formula, case, method, largest displacement in the slab (as the SiF comes clear) [Å]
"Si(110) with one Si-H bond per outermost atom, of which 9.6 per nm² are converted to Si-F", "recoil ejection of SiF from the surface, T = 0 K, supercell area 1.25 nm², one trajectory following a 8.71 eV outward normal recoil of the whole SiF species, with its Si atom 1.34 Å deeper than the topmost atom and 3 Si–Si bonds to the surface", r2SCAN molecular dynamics, 0.56